## the gas-phase silylation MoBr4 + SiHCl3 → Mo(SiCl3)Br3 + HBr
PBE0-D3(BJ)//ωB97X-D3(BJ) (ωB97X-V for some structures) results
remark: not checked against measurements
298 K activation enthalpy for the triplet channel measured from the separated-reactant asymptote: 120.4 kJ/mol